a calculation of effective masses (r2SCAN on HSE06+D3's structure, without spin-orbit coupling) run on Sc3AsSe2Cl2 (space group Immm) finished: mean hole mass = 0.38 mₑ, density-of-states mass of the electrons = 1.99 mₑ, electron mass in the lightest direction = 0.31 mₑ, electron mass in the heaviest direction = 5.63 mₑ, electrons' distance to the next band at their edge = 0.26 eV, density-of-states mass of the holes = 0.83 mₑ
r²SCAN run on BeAl2O4 (space group R32) finished: electronic permittivity = 2.26, lowest optical vibration at Γ = 143 cm⁻¹, highest vibration at Γ, with the longitudinal shift = 1156 cm⁻¹
r²SCAN run on GaIn2ScBr6 (space group Fm-3m, No. 225) finished: calculated least direct gap = 2.19 eV
PBEsol with the coupling to phonons run on ScSiS (space group P4/nmm, No. 129) finished: Sommerfeld coefficient γ = 3.08 mJ/(mol K²)
PBEsol, for the best-conducting or the mean polarisation run on Ga4NiLu (space group Cmcm, No. 63), wavelength: 633, thickness: 10 finished: energy of the lowest plasmon for the best-conducting or the mean polarisation = 14.31 eV
r²SCAN run on BiAgNa2 (space group R3m, No. 160) finished: volume = 26.0 Å³ per atom
r2SCAN+rVV10 run on Ni2BaK2P2 (space group C2/m, No. 12) finished: energy of formation = -0.57 eV per atom
r²SCAN run on Sc4Se5 (space group I4/m, No. 87) finished: energy of formation = -1.94 eV per atom
r2SCAN+rVV10 with independent particles and HSE06's gap run on Sn2OF2 (space group C2/m) finished: electronic permittivity by independent particles = 4.48, Abbe number = 11.1, spread of the onset of absorption between polarisations = 0.48 eV, limiting solar efficiency of a film 500 nm thick = 2.3 %, absorption coefficient at 589 nm = 0.00 per μm
PBEsol run on LiNiAl5 (space group P4/mmm) finished: resistivity at 300 K = 10.5 μΩ cm
r²SCAN run on KSrCu (space group P-3m1) finished: resistivity at 300 K of a square wire 8 nm wide in r2SCAN = 25.1 μΩ cm
HSE06 run on RbSrCO3F (space group P-6m2, No. 187) finished: calculated least direct gap = 5.96 eV